First-principles data

Compound; Symmetry; Case; Theory; Remark; WF [eV]
LiNi2Si; -; (110)-cut slab, ca. 10 Å thick, outermost lithium exchanged for cadmium; HSE06; -; 4.27
Ta5NbMo6; Immm, No. 71; (001) facet, slab thickness = 6.8 Å; r2SCAN+SOC; -; 4.74
Hf5Bi4; I4/m, No. 87; (001) facet, slab thickness = 7.6 Å; BEEF-vdW; -; 4.35
Ti5WRu4; P4/mmm; (101) surface, 9.0 Å film; optB88-vdW; -; 3.33
CeAl; Cmcm, No. 63; (110) facet, slab thickness = 14.4 Å; GGA-PBEsol; -; 2.98
SiSn; I213, No. 199; (001) facet, film thickness: 10.7 Å, termination: H; GGA-PBEsol; -; 4.07
SrCa2Mg2Ga2; R-3m, No. 166; (11-20) facet, slab thickness = 9.7 Å; r2SCAN+SOC; -; 3.30
BaNi3P2; C2/m; (100) surface, 19.8 Å film; GGA-PBEsol; -; 3.33
Sr3CaZn2; P4/mmm, No. 123; (110) facet, slab thickness = 5.5 Å; r²SCAN; -; 2.62
Au2In3; P63/mmc, No. 194; (0001) facet, slab thickness = 19.9 Å; mBEEF; -; 3.98
MnFeS3; P21/m, No. 11; (010) facet, slab thickness = 4.8 Å; r²SCAN; doubtful; 5.34
Hf5Ga; Cmmm, No. 65; (010) facet, slab thickness = 6.5 Å; LDA; -; 4.25
V2Ru; P-3m1, No. 164; (11-20) facet, slab thickness = 8.4 Å; r²SCAN; -; 4.74
SrMgZn; -; (001) film, about 8 Å thick (on the ordered crystal's own axes); HSE06; -; 2.32
W2Mo; I4/mmm, No. 139; (001) facet, slab thickness = 9.4 Å; LDA; -; 4.48
SrLaAu3; Cmcm, No. 63; (110) facet, slab thickness = 7.9 Å; GGA-PBEsol; -; 2.85